First-principles data

crystal & space group & case & theory & remark & result \\
\hline
monoclinic Be$_{2}$Si$_{2}$As$_{3}$P & C2, #5 & - & PET-OMat-S (machine-learned potential) & - & average volume per atom 18.7 A^3/atom \\
trigonal NiAuPb$_{2}$ & P$\bar{3}$m1, #164 & -2.4% biaxial strain in the (10-10) plane & DFT (PBEsol) & doubtful & strain energy per atom 9.787 meV per atom \\
hexagonal Ca$_{3}$ZnAl$_{3}$Ga$_{2}$ & P$\bar{6}$2m, #189 & - & r2SCAN meta-GGA & - & room-temperature resistivity 38.7 uOhm cm \\
tetragonal Mg$_{4}$NiZn$_{3}$ & P4/mmm, #123 & - & HSE06 hybrid DFT & - & computed VBM–CBM gap 0.00 eV \\
In4GaP4Bi & Imm2 & - & r2SCAN meta-GGA & - & density of states N(E) averaged over approximately E$_{F}$ ± 0.2 eV 0.059 states/eV per atom \\
orthorhombic Ga$_{5}$P$_{4}$Sb & Imm2, #44 & - & GFN1-xTB (tight binding) & without LO-TO splitting & maximum zone-center phonon frequency (no LO-TO splitting) 337 cm^-1 \\
trigonal Sn$_{2}$TiS$_{2}$Se$_{4}$ & P$\bar{3}$m1, #164 & - & rVV10 & without LO-TO splitting & maximum zone-center phonon frequency (no LO-TO splitting) 271 cm^-1 \\
tetragonal Ba$_{4}$CaTe$_{5}$ & I4/mmm, #139 & - & DFT (PBEsol) & - & lowest optical-branch frequency at the BZ center (negative for an imaginary mode) 25.18 cm^-1; average high-frequency dielectric constant 6.402; n$_{∞}$ (orientational average) 2.530 \\